Simulation summary

According to r2SCAN+rVV10, ZrRhAs in P31m, no. 157 (remark: doubtful: the average over energy may be far from the value at the Fermi level itself, and can even change the other way) has a DOS near E$_F$ (about ±0.4 eV) of 0.502 states/eV per atom.